unsupported (110) nanosheet comprising 8 cationic layers of m-Hf$_{0.5}$Zr$_{0.5}$O$_{2}$ (P21/c), Hf and Zr on alternate atomic planes, top and bottom surfaces each with 1 O exchanged for 1 NH per 38 Å² cell / r2SCAN+rVV10 (remark: not checked against measurements; sensitive to the arrangement of H) / ⟨d$_{bond}$⟩ in cation layer 7 from the higher-E$_{vac}$ face: 2.135 Å / ⟨d$_{bond}$⟩ in cation layer 8 from the higher-E$_{vac}$ face: 2.083 Å
(0001) surface of β-Si$_{3}$N$_{4}$ with OH and NH coverages of 6.0 and 6.0 nm⁻², surface O atom (bonded to Si, and to Hf of the adsorbate; accepting an H bond from N; level with the adsorbate-free surface's top heavy atom) beside the adsorbed product of the step O-H* + Hf(NMe2)4 → O-Hf(NMe2)3* + HNMe2, coverage 0.67 × 10¹⁴ cm⁻² / PBEsol ΔSCF on r2SCAN+rVV10 geometries (remark: its lab check passed, but had no case like this; the surface is metastable, as it has a lower form; the product may have lower forms) / O 1s binding energy (referenced to the vacuum level of the adsorbate-free surface, calibrated to one measured line): 536.38 eV
an adlayer of NO on Al/Rh-terminated RhAl(110), 1.01 nm² cell / RPBE//rev-vdW-DF2 (remark: not checked against measurements; at best metastable in rev-vdW-DF2; lies above a mixture of thinner and denser layers in rev-vdW-DF2) / average binding energy per adsorbate at 12.9 per nm², with negative meaning bound: -0.60 eV
low quartz (silicon dioxide), oxygen divacancy, charge +1, spin 1/2, about C1 symmetry, nucleus: O with 2 Si at 1.61 to 1.64 Å, 3.35 Å from the atom with the most spin / HSE06 hybrid DFT (remark: this charge is never the stable one) / smallest-magnitude principal value of the ¹⁷O hyperfine tensor: -19.1 MHz / intermediate-magnitude principal value of the ¹⁷O hyperfine tensor: -19.5 MHz / largest-magnitude principal value of the ¹⁷O hyperfine tensor: -32.7 MHz / core contribution to the ¹⁷O Fermi contact term: 3.12 MHz
bare Ge(100), with buckled dimers (p(2×2)), reaction MoO2Cl* → MoO2* + Cl* (further dissociation; following MoO2Cl2 → MoO2Cl* + Cl*; the grafted Mo is bonded to three Ge of the surface), 1.28 nm² surface cell / transition-state theory on rev-vdW-DF2//r2SCAN+rVV10 (remark: not checked against measurements; a lower path may exist) / log10 of the rate constant in s⁻¹ at 100 °C: -4.3 / log10 of the rate constant in s⁻¹ at 200 °C: -0.8 / log10 of the rate constant in s⁻¹ at 300 °C: 1.4 / log10 of the rate constant in s⁻¹ at 400 °C: 3.0
bare Mo(110) surface, reaction HfCl4 → HfCl3* + Cl* at a full inhibitor layer of butylphosphonic acid (bound by BuPO3H2 → PC4H10O3* + ½ H2; 5.9 per nm²), less one molecule per cell,, A = 1.54 nm², P = 10 Pa / transition-state theory on rev-vdW-DF2//r2SCAN+rVV10 (remark: not checked against measurements; a lower path may exist; an unconfirmed saddle; the reference layer relaxed to a lower form; the top may be a constrained point on the way into the layer; with estimated vibrations) / decadic logarithm of the rate coefficient in s⁻¹ for reaction out of the adsorbed state at 250 °C: -6.7
a-InGaZnO$_{4}$ (cooling rate 270 K/ps), Zn atom (neighbours O at 1.91, 1.96, 2.00 and 2.08 Å; nearest metal Zn at 2.89 Å; 2.42 Å from the defect) at an O vacancy (charge +2; the missing O was bonded to 1 In, 1 Ga and 2 Zn; nearest metals In at 2.4 Å, Zn at 2.4 Å, Ga at 2.6 Å, Zn at 3.0 Å and Zn at 3.2 Å) / HSE06 ΔSCF on r2SCAN geometries (remark: not checked against measurements; a learned potential made the glass; without the cell's charged background, about 0.2 eV higher per unit of positive charge) / Zn 2p XPS binding energy shift vs. the mean over Zn atoms in the defect-free film: 0.28 eV
an O vacancy in amorphous Ga-Zn oxide (Ga:Zn = 2:1) / HISS (remark: a learned potential made the glass; not checked against measurements) / σ$_{sites}$ of the minimum single-hop vacancy hopping barrier, q = +2: 0.57 eV
BiPh3 adsorbed on hydroxylated α-Al2O3(0001), with 15.3 bridging OH per nm², non-dissociative adsorption, θ = 0.73 nm⁻² / rev-vdW-DF2//r2SCAN+rVV10 (remark: not checked against measurements) / binding energy to the surface (negative if bound): -0.98 eV
PtHg (space group P4/mmm), r2SCAN structure / HSE06 + Boltzmann transport with a constant mean free path (remark: not checked against measurements) / transverse ordinary magnetoresistance Δρ/ρ$_{0}$ (three-axis mean, B × mean free path = 100 T·nm): 0.41 % / transverse ordinary magnetoresistance Δρ/ρ$_{0}$ (three-axis mean, B × mean free path = 1000 T·nm): 15 % / longitudinal orbital MR ratio [ρ(B) − ρ(0)]/ρ(0) at Bℓ = 100 T nm, three-axis mean: 0.096 % / longitudinal orbital MR ratio [ρ(B) − ρ(0)]/ρ(0) at Bℓ = 1000 T nm, three-axis mean: 1.8 %
clean RuAl(110), C atom (bonded to 3 C and Ru; one of 2 alike) of intact adsorbed tricarbonyl(2,3-dimethylbutadiene)ruthenium, coverage 1.00 × 10¹⁴ cm⁻² / r2SCAN+rVV10 (remark: at best metastable, as a reacted form is lower) / C-C bond length (min): 1.42 Å / d$_{max}$(C–C): 1.50 Å / d(C–Ru): 2.20 Å / height above the topmost non-hydrogen atom of the adsorbate-free surface: 4.2 Å
amorphous oxide with a metal composition of In:Ga:Zn = 1:3:2, Ga atom (bonded to 5 O; to 4 O without the defect; 3.78 Å from the defect) at interstitial H (charge -1; as H on metal; nearest metals Zn at 1.7 Å, Zn at 1.7 Å, Zn at 2.4 Å, Zn at 3.1 Å and In at 3.1 Å) / r2SCAN meta-GGA (remark: not checked against measurements; a learned potential made the glass; usually not the lowest form at this charge; without the cell's charged background, about 0.2 eV higher per unit of positive charge; with the core hole its sign may differ) / initial-state Ga 1s binding energy relative to the average for gallium in the defect-free film: -0.29 eV / initial-state ΔBE(Ga 1s) vs. the same atom without the defect: -0.23 eV
monoclinic HfO2 (space group P21/c), La on Hf's site next to a vacancy of O, charge 0, spin 1/2, on the O site with 3 Hf at a mean 2.08 Å, about C1 symmetry, nucleus: O with 4 Hf at 2.15 to 2.29 Å, 2.17 Å from the atom with the most spin / r2SCAN on HSE06 geometries / quadrupolar coupling constant χ of oxygen-17: 0.59 MHz / ∫(ρ↑ − ρ↓) dV over the atom's Voronoi cell: 0.085 electrons
the product complex of the gas-phase ligand exchange NiCl2 + Al(CH3)3 → Ni(CH3)Cl + Al(CH3)2Cl, triplet / ωB97X-D3(BJ) / aluminum–chlorine distance for the bond that the reaction forms: 2.30 Å / MBO(Al–Cl) for the bond formed during the reaction: 0.60
Ir self-diffusion in bulk fcc Ir / r2SCAN meta-GGA (remark: this method missed its lab check) / migration barrier of the Ir vacancy: 2.66 eV / migration barrier of the Ir self-interstitial: 0.09 eV
Σ99 (557)[1-10] symmetric tilt grain boundary in fcc Au / LAK + Landauer transport (remark: the same calculation in r2SCAN missed its lab check; a lower structure may exist; may depend on the cell's size; the boundary changed form in its last relaxation) / resistance–area product (RA): 0.183 fΩ m² / average reflection probability R: 13.5 % / Landauer G/A: 0.7365 ×10¹⁵ S/m²
reaction Ni(dmap)2* → Ni(dmap)* + dmap* on Ni/Si-terminated NiSi(111), dmap: 1-dimethylamino-2-propoxide / harmonic transition-state theory on RPBE//rev-vdW-DF2 (remark: the surface itself rearranges; DFT didn't follow the whole path) / lg(k$_{fwd}$/s⁻¹) at 200 °C: 13.0 / lg(k$_{fwd}$/s⁻¹) at 300 °C: 13.1 / lg(k$_{fwd}$/s⁻¹) at 400 °C: 13.1 / log10 of the reverse rate constant in s⁻¹ at 300 °C, per site at unit coverages: -15.6 / log10 γ at 300 °C, γ = reaction probability per gas-surface collision: -2.4
hafnium mononitride (space group Fm$\bar{3}$m, #225), randomly placed S atoms on N sites, N-site fraction 24%, overall site fraction 12.0/100, no phonons, direction-averaged / LDA + Kubo-Greenwood on PBEsol geometries (remark: not checked against measurements) / residual electrical resistivity: 45.7 uOhm cm / residual resistivity per unit defect concentration: 3.8 μΩ cm per % of sites
otherwise H-terminated 4H-SiC(11$\bar{2}$0), reaction NH3(g) → NH2* + H* (dissociative adsorption; NH2 goes to the Si atom and H to the C atom) at two bonded surface atoms (bare Si and bare C), 1.07 nm² surface cell / ωB97M-V//r2SCAN+rVV10 (remark: not checked against measurements) / E$_{ads}$ before reaction (negative = bound): -1.59 eV / reaction energy with the separated reactants as the zero of energy, to the product: -3.57 eV
free pair of neutral indium and tungsten atoms, lowest-lying state found, unrestricted orbitals / scalar-relativistic r2SCAN / ⟨S**2⟩ at r = 0.9 Å: 0.77 / ⟨S**2⟩ at r = 1 Å: 3.76 / ⟨S**2⟩ at r = 1.1 Å: 3.76 / ⟨S**2⟩ at r = 1.2 Å: 3.76 / ⟨S**2⟩ at r = 1.3 Å: 3.78 / ⟨S**2⟩ at r = 1.4 Å: 3.90
amorphous phase of AlN, one H2 molecule / r2SCAN+rVV10 (remark: not checked against measurements; a learned potential made the glass; for the intact gas, which may also react with the glass) / dissolution energy at the most favourable site (referenced to the free gas, negative for binding, 5-cell median): 0.58 eV / solution energy E$_{sol}$ including ZPE at the lowest-energy site (vs. the free gas, negative = bound, median of 5 cells): 0.75 eV
gaseous V(thd)2O, from the crystal with space group P21, 2 formula units per primitive cell, an ordered model of a disordered crystal / r2SCAN on an unrelaxed geometry taken from a crystal / energy of the S = 3/2 state relative to the S = 1/2 state: 285 kJ/mol
gaseous AsHI, name: hydridoiodoarsenic / ωB97M-V//ωB97X-D3(BJ) / positive-ion energy change on relaxing from the neutral's geometry: -0.07 eV / energy of the optimised anion relative to the vertically formed anion: -0.11 eV
amorphous In-Ga-Zn oxide (In:Ga:Zn = 2:1:1), O atom (bonded to 3 In and 1 Zn at 2.04 to 2.16 Å), defect-free, quenched sample 2 / r2SCAN meta-GGA (remark: such values missed their lab check; a learned potential made the glass) / ¹⁷O QCC (C_Q): -3.37 MHz / quadrupolar asymmetry parameter η$_{Q}$: 0.84
N in place of O at the 180° domain wall on (010) in polar orthorhombic (Pca21) HfO2, with the tetragonal pattern kept and the polar layers in register, charge -1, defect at (0.25, 0.75, 0.25) of the non-polar parent's cell, 3-fold O site, one defect per 53 Å² of wall, wall moving with oxygen staying in its cation tetrahedron / LDA on r2SCAN+rVV10 geometries (remark: not checked against measurements; uncorrected for its images' field, which can attract the wall) / highest overall energy barrier for domain-wall motion past the defect in the easier direction: 0.456 eV / highest overall energy barrier for domain-wall motion past the defect in the harder direction: 0.456 eV
polar Pca2₁ ZrO$_{2}$ containing Ca on 3.12% of cation sites together with compensating O-site vacancies on 1.56% of O sites, (001) film, ε$_{xx}$ = ε$_{yy}$ = +3%, single SQS cell (Zr$_{31}$CaO$_{63}$) / r2SCAN+rVV10 / ρ: 5.657 g/cm3 / effective frequency of the polar phonons: 269 cm⁻¹
CpH adsorbed on Si-terminated PtSi(011) (axes b < a < c) / RPBE//rev-vdW-DF2 (remark: the same calculation in rev-vdW-DF2 missed its lab check) / ΔE$_{ads}$ (negative for stable adsorption): -1.18 eV / formation energy referenced to gas-phase CH$_{4}$ and H$_{2}$: 5.32 eV
gas-phase dissociative electron attachment e⁻ + SnCl3(NEtMe) → SnCl2(NEtMe) + Cl⁻ / PBE0-D3(BJ)//ωB97X-D3(BJ) (remark: not checked against measurements) / thermochemical threshold at 0 K: -0.32 eV
GaN(10$\bar{1}$0) slab with 1.0 HF per nm² adsorbed on its originally bare surface, 0.99 nm² surface cell / r2SCAN+rVV10 / Bader charge state (average net charge) of newly added H attached to 1 N: 0.38 e / d(H-N), mean for added H bonded to 1 N: 1.021 Å
Ge-substituted Pca2₁ Hf$_{0.5}$Zr$_{0.5}$O$_{2}$, 6.25% of cation sites, (111) thin film under -2% epitaxial strain, equal biaxial, one Hf$_{15}$Zr$_{15}$Ge$_{2}$O$_{64}$ SQS supercell, single-domain, Cartesian 1 along the longest lattice vector of the polar cell, 3 along +P with fluorite as the zero of polarization / r2SCAN+rVV10 (remark: not checked against measurements) / stiffness matrix element C11: 359 GPa / stiffness matrix element C22: 393 GPa / stiffness matrix element C33: 393 GPa / stiffness matrix element C23: 134 GPa / stiffness matrix element C13: 114 GPa / stiffness matrix element C12: 142 GPa
interstitial O solute at the [001] Σ5 (210) symmetric tilt grain boundary in L1₂-structured Al$_{3}$Sc, area per solute atom of 1.12 nm² / r2SCAN meta-GGA (remark: not checked against measurements) / Rice-Wang embrittlement energy per solute atom, signed negative for embrittlers and positive for cohesion enhancers, solute at its lowest-energy site on either fracture surface: -0.79 eV / change in ideal work of separation per area, solute in its most stable free-surface site on either side: -0.11 J m⁻² / surface segregation energy from an interstitial site in bulk Al$_{3}$Sc, solute at its most stable site on either fracture surface (negative if bound): -1.51 eV
Ir_3 on graphene, non-reacted adsorption configuration / DFT (PBEsol) (remark: the same calculation in r2SCAN+rVV10 missed its lab check) / energy of the heaped or upright form less the flat-lying form: -0.03 eV